Q: What does r2SCAN+U give for triclinic Fe2P2O7 in P-1, no. 2?
A: The maximum spin moment within an atomic sphere is 3.42 Bohr magnetons.